formula; space group; method; bulk modulus [GPa]
gallium orthovanadate; I41/a; PET-MAD-S 1.6 (machine-learned potential); 50